Simulation summary

1. CuZn2AlSe4 (I-42m): HSE06 hybrid DFT volume 22.6 A^3/atom
2. (101)-oriented Ca3Al2O6 surface (I4/mmm): r2SCAN meta-GGA surface formation energy 1.06 J/m²
3. IrGa4Al (I4/mcm), (112) surface: r2SCAN meta-GGA surface formation energy 1.08 J/m²
4. (0001)-oriented Fe4Co8GaSi3 surface (R-3m): r2SCAN meta-GGA surface formation energy 2.66 J/m²
5. ZrPtSn (F-43m): r2SCAN meta-GGA ΔE_f -1.15 eV per atom
6. (210)-oriented Ti2MoIr surface (Fm-3m): r2SCAN meta-GGA surface formation energy 2.89 J/m²
7. tetragonal BiOI (P4/nmm): rev-vdW-DF2 density 7.85 g cm⁻³, formation energy with respect to competing phases -54 meV atom⁻¹; vs experiment: density 7.92 g/cm³ (tetragonal, 298 K)
8. Sc2InS4 (Fd-3m): r2SCAN meta-GGA (remark: without scattering by electrons; metallic, and in good metals electrons carry most of the heat; the lattice part leaves out scattering by electrons, so may be too high) lattice contribution to the thermal conductivity along a at 300 K (Boltzmann transport, r2SCAN functional) 3.68 W/(m·K), phonon thermal conductivity along b at 300 K from r²SCAN Boltzmann transport calculations 3.68 W/(m·K), lattice thermal conductivity along [001] at 300 K obtained by solving the BTE with r2SCAN force constants 3.68 W/(m·K), Tr(κ_L)/3 of the isotopically pure material at 300 K (BTE, r2SCAN functional) 3.69 W/(m·K), lattice thermal conductivity along the most conductive direction at 300 K (BTE, r2SCAN) 3.68 W/(m·K)
9. KCuScTe3 (Cmcm): r2SCAN meta-GGA rigidity modulus 12 GPa, Young's modulus (Y) 30 GPa
10. double perovskite Ca3TeO6: HSE06 hybrid DFT calculated band-gap energy 5.45 eV
11. Th3PN3 (R-3): AMSET without the carriers' screening of phonons (r2SCAN's bands fitted to HSE06's, with spin-orbit coupling) polar optical phonon (POP) fraction of intrinsic hole scattering at 600 K 91 %, p-type power factor anisotropy at 600 K (AMSET, best-axis peak over worst-axis value at the same doping) 3.4, p-type PF_max (AMSET, best axis, 600 K) 14.8 μW/(cm K²), p-type conductivity at p = 10¹⁹ cm⁻³ and 600 K (AMSET) 6 S/cm, AMSET-calculated mobility at 600 K for a hole concentration of 10¹⁹ cm⁻³ 3 cm²/Vs
12. (213)-oriented Cu4TiTe4 surface (I-42m): r2SCAN meta-GGA (remark: may be polar) surface formation energy 0.48 J/m²
13. PtSn4 (Ccce): r2SCAN+rVV10 rigidity modulus 38 GPa, Young's modulus (Y) 97 GPa
14. Pr4GaGe3 (Pmm2): r2SCAN meta-GGA ω_p,mid/ω_p,max (principal values) 0.49, solar absorptance α_s (flat surface) 53 %, daylight transmittance at a film thickness of 10 nm 28 %, localized surface plasmon resonance quality factor −ε_1/ε_2 at 633 nm 0.00, R(633 nm) 43 %, difference in reflectivity between polarization directions at a wavelength of 633 nm 4 points
15. (112)-oriented BaSrCeZrO6 surface (P-1): r2SCAN meta-GGA surface formation energy 1.09 J/m²
16. kesterite Ag2ZnGeS4, temperature: 300, mass of: Ag, mass: 63.5: Boltzmann equation in r2SCAN, with Ag's mass set to 63.5 orientation-averaged phonon thermal conductivity at 300 K from the Boltzmann transport equation using r²SCAN and a modified mass for one element 0.98 W/(m·K), largest eigenvalue of κ_lat (r2SCAN, phonon BTE, T = 300 K, one element's mass altered) 1.02 W/(m·K), lowest directional κ_L at 300 K (r2SCAN, phonon BTE, mass of one element altered) 0.90 W/(m·K), ratio of maximum to minimum directional lattice thermal conductivity at 300 K from the Boltzmann transport equation with r2SCAN and an altered atomic mass for one element 1.14, isotopically pure average lattice thermal conductivity at 300 K (r2SCAN, BTE, one element's mass changed) 0.99 W/(m·K), r²SCAN BTE mode-averaged phonon linewidth normalized by frequency at 300 K with mass substitution on one element 5.11 %
17. Co3(C2O4)(SeO3)2 (C2/m): HSE06 hybrid DFT Λ at κ_cum/κ_L = 0.5 (HSE06 phonon BTE, 300 K) 20.2 nm, four-phonon scattering fraction for heat-carrying phonons at 300 K (BTE, HSE06) 20.6 %
18. LiMnVO4 (Cmcm): Boltzmann equation in r2SCAN+U relative contribution of phonon coherences to the lattice thermal conductivity at 300 K (BTE, r2SCAN+U) 6.80 %, mean phonon Γ/ω (r2SCAN+U, 300 K) 4.2 %
19. Zn2SnSiAs4 (I-4): TASK TASK-calculated energy separation between the lowest direct gap and the fundamental gap 0.03 eV
20. (116)-oriented NdCu2Ge2 surface (I4/mmm): r2SCAN meta-GGA surface formation energy 1.23 J/m²
21. perovskite ScCrO3: r2SCAN+U, with HSE06's ε∞ highest optical phonon frequency for q → 0 including the nonanalytic term 797 1/cm
22. Cu2MgSnTe4 (I-42m), temperature: 600, carriers: electrons, doping: 19: phonons at Γ and the response to a field (r2SCAN+rVV10) ε_s (AMSET input) 13.6, ħω_po 24 meV
23. Ca3Al2P4 (C2/c): TASK calculated band-gap energy 2.15 eV
24. Cs2PtI4 (P4/mmm): G0W0@r2SCAN (with r2SCAN's spin-orbit coupling added) calculated G0W0+SOC direct band gap 3.07 eV, calculated difference between the direct and fundamental band gaps (G0W0+SOC) 0.00 eV